orthorhombic InO$_{2}$Sc$_{3}$ [Pmmn]
functional: r2SCAN+D3(BJ)
near-Fermi-level density of states (DOS, window half-width ≈ 0.4 eV): 0.338 states/eV per atom